Calculated properties

- IrLi4O6Tc (space group #5): r2SCAN meta-GGA magnetic moment per atom 0.17 μB/atom
- CrCsP2S4Se3 (space group #5): r2SCAN+rVV10 magnetic moment per atom 0.00 μB/atom
- As2FeRbRh (space group #119): r2SCAN meta-GGA magnetic moment per atom 0.00 μB/atom
- MoZn2Al (space group P4/mmm): r2SCAN meta-GGA magnetic moment per atom 0.12 μB/atom